{"formula": "clean Ru(0001) surface", "case": "band of the Mo-Cl stretch of Cl bonded to Mo and Ru (one mode per cell) at the reacting site before the step MoCl3* → MoCl2* + Cl* (earlier: MoCl5 dissociates at its bond to Cl, then the fragment gives Cl to the face), 1.0 nm² per periodic cell", "xc": "rev-vdW-DF2", "remark": "not checked against measurements; other bonds also changed, which the equation doesn't show", "infrared intensity (per cell, field normal to the surface) [km/mol]": 1.9}
{"formula": "ε-TaN(10-11), N-terminated, with one N at 2.4 Å depth replaced by Ni", "xc": "rev-vdW-DF2", "height of Ni above the clean surface's top atoms [Å]": -1.97, "displacement of Ni from the lattice site [Å]": 0.50, "distance from Ni to the nearest N [Å]": 2.14, "distance from Ni to the nearest Ta [Å]": 2.24, "Bader charge of Ni [e]": -0.82, "largest displacement of a host atom [Å]": 0.53}
{"formula": "clean W(110) surface", "case": "band of the C-O stretch of CO bonded to Mo (the 3rd highest in wavenumber of 3 such; one mode per cell) at the reacting site after the step Mo(CO)6 → Mo(CO)5* + CO*, 1.1 nm² per periodic cell", "xc": "DFT (PBEsol)", "remark": "the product may have lower forms", "mean length of the stretching bonds [Å]": 1.158}
{"formula": "interstitial hydrogen in amorphous indium gallium zinc oxide (In:Ga:Zn = 1:4:1)", "case": "174-atom model no. 7", "xc": "HSE06 + transition-state theory with r²SCAN prefactors", "remark": "a learned potential made the glass; the activation energy is too high, to judge by measurements", "log10 of the diffusivity's Arrhenius prefactor in cm²/s (charge +1, 100 to 400 °C)": -2.0}